First-principles data

* clean Si(001)-2×1 with rebonded SB steps, reaction BH3(g) → BH2* + H* (dissociative adsorption) at two neighbouring rebonded atoms at a step's foot (bare Si and bare Si), 4.73 nm² cell: r2SCAN+rVV10 (remark: a structure isn't fully relaxed; the steps were kept buckled, though a level form with spins is lower in some methods) d_B-Si (new bond, final state) 1.92 Å, d_H-Si (new bond, final state) 1.49 Å